Simulation summary

SrMgCu2Zn2 (11-20) (P-3m1), thickness t = 8.6 Å
functional: TM
remark: doubtful
D(E) averaged from about 0.2 eV below to about 0.2 eV above E_F: 0.625 states/eV per atom

Y2Ni2Ga (Immm), (010) surface, 5.3 Å film
functional: GGA-PBEsol
D(E) averaged from about 0.2 eV below to about 0.2 eV above E_F: 1.002 states/eV per atom

Ti2Sn2SSe7 (Cm), sheet, 1 layer thick
functional: LDA
D(E) averaged from about 0.2 eV below to about 0.2 eV above E_F: 0.206 states/eV per atom

Pd2InAl (110) (P4/mmm), thickness t = 17.3 Å
functional: r2SCAN+SOC
D(E) averaged from about 0.2 eV below to about 0.2 eV above E_F: 0.322 states/eV per atom

Pd8Zn2As (001) (Immm), thickness t = 13.2 Å
functional: r2SCAN+SOC
D(E) averaged from about 0.2 eV below to about 0.2 eV above E_F: 0.412 states/eV per atom

Ir2Pt (Cmcm)
functional: HSE
D(E) averaged from about 0.2 eV below to about 0.2 eV above E_F: 0.856 states/eV per atom

IrRh (110) (Pmmn), thickness t = 11.0 Å
functional: rev-vdW-DF2
D(E) averaged from about 0.2 eV below to about 0.2 eV above E_F: 1.290 states/eV per atom

Mg2ScSn3 (Cmmm)
functional: r2SCAN+D3(BJ)-ATM
D(E) averaged from about 0.2 eV below to about 0.2 eV above E_F: 0.424 states/eV per atom

Mg2BiN (R-3m)
functional: MS1
D(E) averaged from about 0.2 eV below to about 0.2 eV above E_F: 0.139 states/eV per atom

hcp Ca (P63/mmc)
functional: r2SCAN+D4
D(E) averaged from about 0.2 eV below to about 0.2 eV above E_F: 1.208 states/eV per atom
Fermi velocity averaged over the Fermi surface: 4.007 10⁵ m/s

PuCu2Si2 (100) (I4/mmm), thickness t = 3.9 Å
functional: PBEsol+SOC
remark: not the ground state
D(E) averaged from about 0.2 eV below to about 0.2 eV above E_F: 1.625 states/eV per atom
largest local spin magnetic moment μ_spin: 4.833 μB
highest atom-resolved orbital moment m_L in absolute value: 2.860 μB

Hf4RuZn3 (P4/mmm), (110) surface, 9.2 Å film
functional: HSE
D(E) averaged from about 0.2 eV below to about 0.2 eV above E_F: 0.584 states/eV per atom

Mo8Cr (I4/mmm)
functional: HSEsol
D(E) averaged from about 0.2 eV below to about 0.2 eV above E_F: 0.441 states/eV per atom

CaZn2AlSi (Imm2)
functional: LDA
D(E) averaged from about 0.2 eV below to about 0.2 eV above E_F: 0.202 states/eV per atom

Ag2CuZn3 (010) (Cmmm), thickness t = 12.6 Å
functional: HSE
D(E) averaged from about 0.2 eV below to about 0.2 eV above E_F: 0.228 states/eV per atom

Y4ScS4 (I4/m)
functional: HSE
D(E) averaged from about 0.2 eV below to about 0.2 eV above E_F: 0.523 states/eV per atom

Mg2Zr2Zn (001) (I4/mmm), thickness t = 10.3 Å
functional: GGA-PBEsol
D(E) averaged from about 0.2 eV below to about 0.2 eV above E_F: 0.753 states/eV per atom

Y2PdGe (Amm2), (010) surface, 11.6 Å film
functional: rMS-RPBEl
D(E) averaged from about 0.2 eV below to about 0.2 eV above E_F: 0.693 states/eV per atom

PdNi5 (10-10) (P-3m1), thickness t = 6.6 Å
functional: GGA-PBEsol
D(E) averaged from about 0.2 eV below to about 0.2 eV above E_F: 1.701 states/eV per atom
spin polarisation near the Fermi level: -77.44 %
largest local spin magnetic moment μ_spin: 0.851 μB

V3W3Mo (P-1), (100) surface, 9.2 Å film
functional: r²SCAN
D(E) averaged from about 0.2 eV below to about 0.2 eV above E_F: 0.762 states/eV per atom

TaNb4 (001) (I4/m), thickness t = 8.2 Å
functional: r²SCAN
D(E) averaged from about 0.2 eV below to about 0.2 eV above E_F: 0.890 states/eV per atom

NbRh5, (100) film, t ≈ 8 Å, outermost Nb atoms replaced with Ta
functional: rev-vdW-DF2
D(E) averaged from about 0.2 eV below to about 0.2 eV above E_F: 1.377 states/eV per atom

MgAg2Cu (Fm-3m)
functional: r²SCAN
D(E) averaged from about 0.2 eV below to about 0.2 eV above E_F: 0.286 states/eV per atom
Fermi velocity averaged over the Fermi surface: 12.73 10⁵ m/s

TaPtTe5 (Cmcm), sheet, 2L
functional: rev-vdW-DF2
D(E) averaged from about 0.2 eV below to about 0.2 eV above E_F: 0.274 states/eV per atom

NaZrS2 (11-20) (R-3m), thickness t = 5.4 Å
functional: r²SCAN
D(E) averaged from about 0.2 eV below to about 0.2 eV above E_F: 0.167 states/eV per atom

platinum monoboride, (11-20) film, thickness ≈ 9 Å
functional: vdW-DF2
D(E) averaged from about 0.2 eV below to about 0.2 eV above E_F: 0.277 states/eV per atom

Sr3MgIn2 (110) (P4/mmm), thickness t = 8.6 Å
functional: r2SCAN+SOC
D(E) averaged from about 0.2 eV below to about 0.2 eV above E_F: 0.935 states/eV per atom

Au2Zn2In (101) (I4/mmm), thickness t = 10.7 Å
functional: BEEF-vdW
D(E) averaged from about 0.2 eV below to about 0.2 eV above E_F: 0.301 states/eV per atom

Y5Zn (P4/mmm)
functional: WC
D(E) averaged from about 0.2 eV below to about 0.2 eV above E_F: 1.298 states/eV per atom

Y2Pd6Sb3 (P-62m), (10-10) surface, 13.1 Å film
functional: r²SCAN
D(E) averaged from about 0.2 eV below to about 0.2 eV above E_F: 0.439 states/eV per atom

Ag8In (100) (I4/mmm), thickness t = 8.7 Å
functional: GGA-PBEsol
D(E) averaged from about 0.2 eV below to about 0.2 eV above E_F: 0.316 states/eV per atom

Sc3Ga4Ge2 (P-62m)
functional: LDA
D(E) averaged from about 0.2 eV below to about 0.2 eV above E_F: 0.434 states/eV per atom